Calculated properties

Crystal	Space group	Theory	Result
AuRb$_3$Te$_2$	R-3c	r2SCAN+rVV10 shifted to the HSE06 gap	n(E ⊥ c) at 589 nm 1.98; refractive index along the c axis at 589 nm 2.52
C10H6Te2	P-1	r2SCAN+rVV10 shifted to the HSE06 gap	RI at 589 nm (vibration direction 11° from b) 1.96; index of refraction at 589 nm along a principal axis tilted 5° from a 2.26; refractive index at 589 nm for light polarized nearly perpendicular to the ab plane 2.94